Calculated properties

At the rVV10 level, AlNF (C2/m, No. 12) shows a density ρ of 1.532 g/cm³, a mean nearest-neighbour distance of 1.658 angstrom, an a of 4.983 angstrom, an interaxial angle β in the conventional cell of 97.31 deg and an avg. NN distance at the Al site (5 neighbors) of 2.645 angstrom.
According to DFT-r2SCAN, BaLa2MgS5 (I4/mcm, No. 140) has a density ρ of 4.436 g/cm³, a mean nearest-neighbour distance of 2.655 angstrom, an a of 8.020 angstrom, a c of 13.96 angstrom and an avg. NN distance at the Mg site (4 neighbors) of 2.364 angstrom.